DFT results

| Compound | Symmetry | System | Functional | Total spin magnetic moment of the cell [μB] | Largest atomic spin magnetic moment [μB] |
|---|---|---|---|---|---|
| hexagonal gadolinium indate | - | Ag on the In site, sublattice concentration 1/6 | PBEsol | 42 | 6.863 |
| ZnSiO3 | Ibam | Ga substituting for Si, 1 in 12 | v2-sregTM | 0.981 | 0.221 |
| AsBiCa4O | No. 107 | H on the O site, sublattice concentration 1/5 | WC | 0.967 | 0.172 |
| Cu6MnWSe8 | P-4m2 | As substituting for Se (next to 3 Cu and 1 Mn), 1 in 16 | BEEF-vdW | 5.001 | 3.122 |